With a collision-limit estimate on PBE0-D3(BJ), we obtain for the gas-phase reaction NbF4(NEtMe) → NbF4 + NEtMe (remark: not checked against measurements) a log₁₀ of the upper-bound high-pressure-limit rate coefficient in s⁻¹ at 200 °C of -12.3, a log₁₀ of the upper-bound high-pressure-limit rate coefficient in s⁻¹ at 300 °C of -6.7 and a log₁₀ of the upper-bound high-pressure-limit rate coefficient in s⁻¹ at 400 °C of -2.8.
With a collision-limit estimate on CCSD(T)//PBE0-D3(BJ), we obtain for the gas-phase reaction SiH2(NH2Me) → SiH2 + MeNH2 (remark: not checked against measurements) a log₁₀ of the upper-bound high-pressure-limit rate coefficient in s⁻¹ at 200 °C of 3.6, a log₁₀ of the upper-bound high-pressure-limit rate coefficient in s⁻¹ at 300 °C of 6.0 and a log₁₀ of the upper-bound high-pressure-limit rate coefficient in s⁻¹ at 400 °C of 7.7.
With a collision-limit estimate on r²SCAN-D4//PBE0-D3(BJ), we obtain for the gas-phase reaction SiF3(OPh) → SiF3 + OPh (remark: not checked against measurements) a log₁₀ of the upper-bound high-pressure-limit rate coefficient in s⁻¹ at 200 °C of -26.6, a log₁₀ of the upper-bound high-pressure-limit rate coefficient in s⁻¹ at 300 °C of -18.5 and a log₁₀ of the upper-bound high-pressure-limit rate coefficient in s⁻¹ at 400 °C of -12.9.
With a collision-limit estimate on ωB97M(2)//PBE0-D3(BJ), we obtain for the gas-phase reaction Sn(SH)4 → Sn(SH)3 + SH (remark: not checked against measurements) a log₁₀ of the upper-bound high-pressure-limit rate coefficient in s⁻¹ at 200 °C of -13.8, a log₁₀ of the upper-bound high-pressure-limit rate coefficient in s⁻¹ at 300 °C of -8.3 and a log₁₀ of the upper-bound high-pressure-limit rate coefficient in s⁻¹ at 400 °C of -4.4.